{"compound": "SrAg3Si", "space_group": "P4/nmm", "method": "r2SCAN meta-GGA", "net magnetic moment [μB/atom]": 0.00}